Simulation summary

According to DFT (r2SCAN), Ac₂PuN₄ (#139) has a volume per atom of 17.2 Å³ per atom.

At the DFT (r2SCAN) level, Hf4PSe5 (C2/m) shows a σ_abs/V for a small spherical nanoparticle in water at λ = 400–700 nm of 18 μm²/μm³ and a σ_abs/V for a small spherical nanoparticle in water at λ = 700–1350 nm of 5.0 μm²/μm³.